Crystal & System & Method & Remark & Result \\
\hline
amorphous In-Ga-Zn oxide (In:Ga:Zn = 4:1:1) & O atom (bonded to 2 In and 1 Ga; 3.81 Å from the defect) at interstitial H (charge +1; as a hydroxyl; nearest metals In at 2.4 Å, In at 2.6 Å, In at 2.7 Å, Zn at 2.7 Å and In at 3.1 Å) & r²SCAN & such values missed their lab check; a learned potential made the glass; the sign means little, as η is near 1 & ¹⁷O NMR quadrupolar coupling parameter C_Q -3.78 MHz; EFG asymmetry parameter η 0.92 \\
underdense amorphous InGaZnO4 of density 5.24 g/cm³ & O atom (bonded to 1 In, 1 Ga and 1 Zn at 1.82 to 2.17 Å), no defects, quench #1 & LAK on r2SCAN geometries & such values missed their lab check; a learned potential made the glass & ¹⁷O NMR quadrupolar coupling parameter C_Q 4.50 MHz \\
a-InGaO (In:Ga = 1:5) & O atom (bonded to 1 In and 2 Ga; 3.11 Å from the defect) at an O vacancy holding one H (charge +1; as H on metal; the missing O was bonded to 1 In and 2 Ga; nearest metals Ga at 1.8 Å, In at 2.2 Å, Ga at 2.3 Å, Ga at 3.4 Å and Ga at 3.7 Å) & HSE06 on r2SCAN geometries & such values missed their lab check; a learned potential made the glass & ¹⁷O NMR quadrupolar coupling parameter C_Q 4.89 MHz \\
non-crystalline In–Ga–Zn oxide with [In]:[Ga]:[Zn] = 3:2:1 & O atom (bonded to 3 In and 1 Ga; 3.01 Å from the defect) at an O vacancy holding one H (charge +1; as H on metal; the missing O was bonded to 2 In and 2 Ga; nearest metals In at 2.0 Å, Ga at 2.3 Å, In at 2.3 Å, Ga at 2.4 Å and In at 2.9 Å) & HSE06 on r2SCAN geometries & such values missed their lab check; a learned potential made the glass & ¹⁷O NMR quadrupolar coupling parameter C_Q 1.98 MHz \\
non-crystalline In–Ga–Zn oxide with [In]:[Ga]:[Zn] = 1:1:4 & O atom (bonded to 1 In and 2 Zn at 1.90 to 2.10 Å), no defects, quench #1 & HSE06 on r2SCAN geometries & such values missed their lab check; a learned potential made the glass & ¹⁷O NMR quadrupolar coupling parameter C_Q 3.76 MHz \\
a-GaZnO (Ga:Zn = 1:2) & O atom (bonded to 4 Zn; 2.13 Å from the defect) at an O vacancy holding one H (charge -1; as H on metal; the missing O was bonded to 4 Zn; nearest metals Zn at 1.6 Å, Zn at 1.8 Å, Zn at 1.9 Å, Zn at 2.1 Å and Zn at 2.9 Å) & r²SCAN & such values missed their lab check; a learned potential made the glass; it may ionize in a larger cell; metals trap two of the electrons, and in HSE06 such forms are almost never as stable as charge +1 & ¹⁷O NMR quadrupolar coupling parameter C_Q 0.38 MHz; EFG asymmetry parameter η 0.45 \\
amorphous In-Ga-Zn oxide (In:Ga:Zn = 2:1:1) & O atom (bonded to 2 In and 1 Zn at 1.96 to 2.09 Å), defect-free, quenched sample 4 & HSE06 on r2SCAN geometries & such values missed their lab check; a learned potential made the glass & ¹⁷O NMR quadrupolar coupling parameter C_Q 5.38 MHz \\
amorphous In-Ga-Zn oxide (In:Ga:Zn = 5:1:3) & O atom (bonded to 2 In, 1 Ga and 1 Zn; 3.21 Å from the defect) at an O vacancy holding one H (charge +1; as H on metal; the missing O was bonded to 3 In and 1 Zn; nearest metals In at 1.9 Å, In at 2.5 Å, In at 2.5 Å, Zn at 2.6 Å and In at 3.3 Å) & r²SCAN & such values missed their lab check; a learned potential made the glass; includes a lasting rearrangement of the glass & ¹⁷O NMR quadrupolar coupling parameter C_Q -1.34 MHz; EFG asymmetry parameter η 0.86 \\
amorphous form of In2O3 & O atom (bonded to 4 In; 2.73 Å from the defect) at an O vacancy holding two H (charge 0; as two H on metals; the missing O was bonded to 4 In; nearest metals In at 2.0 Å, In at 2.1 Å, In at 2.9 Å, In at 3.2 Å and In at 3.6 Å) & HSE06 on r2SCAN geometries & such values missed their lab check; a learned potential made the glass; the structure isn't a minimum in HSE06 & ¹⁷O NMR quadrupolar coupling parameter C_Q -2.26 MHz \\
a-InGaO (In:Ga = 1:1) & O atom (bonded to 3 In; 3.18 Å from the defect) at an O vacancy (charge +2; the missing O was bonded to 2 In and 1 Ga; nearest metals In at 2.1 Å, In at 2.4 Å, Ga at 2.6 Å, Ga at 3.6 Å and In at 3.7 Å) & HSE06 on r2SCAN geometries & such values missed their lab check; a learned potential made the glass; includes a lasting rearrangement of the glass & ¹⁷O NMR quadrupolar coupling parameter C_Q 5.08 MHz \\
amorphous In-Ga-Zn oxide (In:Ga:Zn = 2:1:3) & O atom (bonded to 2 In and 2 Zn; 2.95 Å from the defect) at an O vacancy holding two H (charge +2; as one H on metal and a hydroxyl; the missing O was bonded to 1 In and 3 Zn; nearest metals Zn at 1.7 Å, Zn at 2.2 Å, Zn at 2.2 Å, In at 2.5 Å and Zn at 3.0 Å) & LAK on r2SCAN geometries & such values missed their lab check; a learned potential made the glass & ¹⁷O NMR quadrupolar coupling parameter C_Q 4.81 MHz \\
non-crystalline In–Ga–Zn oxide with [In]:[Ga]:[Zn] = 2:1:2 & O atom (neighbours Ga at 1.85 Å (which has 4 O), Zn at 1.93 Å (4 O), Zn at 2.05 Å (4 O), Zn at 2.12 Å (4 O); 3.62 Å from the defect) at an O vacancy holding one H (charge +1; as H on metal; the missing O was bonded to 1 In, 1 Ga and 1 Zn; nearest metals Ga at 1.6 Å, Zn at 2.0 Å, In at 2.4 Å, Zn at 3.5 Å and Zn at 3.7 Å) & HSE06 on r2SCAN geometries & such values missed their lab check; a learned potential made the glass & ¹⁷O NMR quadrupolar coupling parameter C_Q -3.29 MHz; EFG asymmetry parameter η 0.19 \\
non-crystalline In–Ga–Zn oxide with [In]:[Ga]:[Zn] = 3:1:2 & O atom (bonded to 3 In and 1 Zn at 2.02 to 2.28 Å), no defects, quench #6 & HSE06 on r2SCAN geometries & such values missed their lab check; a learned potential made the glass & ¹⁷O NMR quadrupolar coupling parameter C_Q -2.04 MHz \\
non-crystalline In–Ga–Zn oxide with [In]:[Ga]:[Zn] = 3:1:1 & O atom (bonded to 3 In and 1 Zn; 3.61 Å from the defect) at an O vacancy (charge 0; the missing O was bonded to 1 In and 3 Zn; nearest metals In at 1.2 Å, Zn at 2.0 Å, Zn at 2.4 Å, Zn at 2.8 Å and Zn at 3.3 Å) & HSE06 on r2SCAN geometries & such values missed their lab check; a learned potential made the glass & ¹⁷O NMR quadrupolar coupling parameter C_Q 2.78 MHz \\
a-GaZnO (Ga:Zn = 1:1) & O atom (bonded to 1 Ga and 3 Zn; to 1 Ga and 2 Zn without the defect; 3.81 Å from the defect) at an O vacancy holding one H (charge -1; as H on metal; the missing O was bonded to 2 Ga and 2 Zn; nearest metals Ga at 1.3 Å, Zn at 1.8 Å, Zn at 2.1 Å, Zn at 3.2 Å and Zn at 3.4 Å) & LAK on r2SCAN geometries & such values missed their lab check; a learned potential made the glass; metals trap two of the electrons, and in HSE06 such forms are almost never as stable as charge +1 & ¹⁷O NMR quadrupolar coupling parameter C_Q 1.97 MHz \\
non-crystalline In–Ga–Zn oxide with [In]:[Ga]:[Zn] = 10:1:1 & O atom (of a hydroxyl; neighbours In at 2.13 Å (which has 6 O), In at 2.25 Å (6 O), In at 2.34 Å (6 O); H at 1.008 Å; 1.01 Å from the defect) at interstitial H (charge +1; as a hydroxyl; nearest metals Zn at 2.2 Å, In at 2.6 Å, In at 2.7 Å, In at 2.8 Å and In at 2.9 Å) & HSE06 on r2SCAN geometries & such values missed their lab check; a learned potential made the glass & ¹⁷O NMR quadrupolar coupling parameter C_Q -3.96 MHz; EFG asymmetry parameter η 0.70 \\
amorphous In-Ga oxide (In:Ga = 3:1) & O atom (bonded to 2 In and 1 Ga at 1.82 to 2.28 Å), defect-free, quenched sample 3 & r2SCAN with semicore states & such values missed their lab check; a learned potential made the glass & ¹⁷O NMR quadrupolar coupling parameter C_Q 1.57 MHz \\
non-crystalline In–Ga–Zn oxide with [In]:[Ga]:[Zn] = 1:3:2 & O atom (bonded to 2 Ga and 1 Zn; 2.84 Å from the defect) at an O vacancy holding one H (charge -1; as H on metal; the missing O was bonded to 3 Ga; nearest metals Ga at 1.4 Å, In at 2.1 Å, Zn at 2.4 Å, Ga at 3.3 Å and Ga at 3.4 Å) & HSE06 on r2SCAN geometries & such values missed their lab check; a learned potential made the glass; metals trap two of the electrons, and in HSE06 such forms are almost never as stable as charge +1 & ¹⁷O NMR quadrupolar coupling parameter C_Q 5.50 MHz \\
amorphous In-Ga-Zn oxide (In:Ga:Zn = 5:1:6) & O atom (bonded to 3 In; 3.16 Å from the defect) at an O vacancy (charge 0; the missing O was bonded to 2 In and 2 Zn; nearest metals In at 1.4 Å, Zn at 2.2 Å, Zn at 2.6 Å, Zn at 2.6 Å and In at 2.7 Å) & HSE06 on r2SCAN geometries & such values missed their lab check; a learned potential made the glass & ¹⁷O NMR quadrupolar coupling parameter C_Q 5.02 MHz \\
a-GaZnO (Ga:Zn = 5:1) & O atom (bonded to 3 Ga; 2.54 Å from the defect) at interstitial H (charge +1; as a hydroxyl; nearest metals Ga at 2.3 Å, Ga at 2.4 Å, Ga at 2.5 Å, Ga at 2.5 Å and Ga at 3.1 Å) & r²SCAN & such values missed their lab check; a learned potential made the glass & ¹⁷O NMR quadrupolar coupling parameter C_Q 5.65 MHz; EFG asymmetry parameter η 0.60 \\
a-InZnO (In:Zn = 1:5) & O atom (of a hydroxyl; neighbours Zn at 2.04 Å (which has 5 O), In at 2.14 Å (5 O), Zn at 2.14 Å (4 O); H at 1.017 Å; 1.02 Å from the defect) at interstitial H (charge -1; as a hydroxyl; nearest metals Zn at 2.3 Å, Zn at 2.3 Å, In at 2.5 Å, Zn at 2.6 Å and Zn at 2.6 Å) & HSE06 on r2SCAN geometries & such values missed their lab check; a learned potential made the glass; it may ionize in a larger cell; metals trap two of the electrons, and in HSE06 such forms are almost never as stable as charge +1; includes a lasting rearrangement of the glass; the sign means little, as η is near 1 & ¹⁷O NMR quadrupolar coupling parameter C_Q -3.13 MHz; EFG asymmetry parameter η 0.94 \\
amorphous form of Ga2O3 & O atom (bonded to 4 Ga; 3.39 Å from the defect) at interstitial H (charge +1; as a hydroxyl; nearest metals Ga at 2.5 Å, Ga at 2.7 Å, Ga at 2.8 Å, Ga at 2.8 Å and Ga at 2.8 Å) & r²SCAN & such values missed their lab check; a learned potential made the glass & ¹⁷O NMR quadrupolar coupling parameter C_Q 2.79 MHz; EFG asymmetry parameter η 0.64 \\
a-InGaO (In:Ga = 2:1) & O atom (bonded to 1 In and 2 Ga; 2.60 Å from the defect) at interstitial H (charge -1; as H on metal; nearest metals In at 1.9 Å, In at 1.9 Å, Ga at 2.5 Å, Ga at 2.6 Å and In at 3.2 Å) & r²SCAN & such values missed their lab check; a learned potential made the glass; usually not the lowest form at this charge; includes a lasting rearrangement of the glass & ¹⁷O NMR quadrupolar coupling parameter C_Q 5.61 MHz; EFG asymmetry parameter η 0.34 \\
non-crystalline In–Ga–Zn oxide with [In]:[Ga]:[Zn] = 2:2:1 & O atom (bonded to 2 Ga and 1 Zn; 2.48 Å from the defect) at interstitial H (charge -1; as a hydroxyl; nearest metals Ga at 2.3 Å, In at 2.4 Å, In at 2.4 Å, Zn at 2.5 Å and Ga at 2.5 Å) & HSE06 on r2SCAN geometries & such values missed their lab check; a learned potential made the glass; it may ionize in a larger cell; metals trap two of the electrons, and in HSE06 such forms are almost never as stable as charge +1 & ¹⁷O NMR quadrupolar coupling parameter C_Q 5.61 MHz \\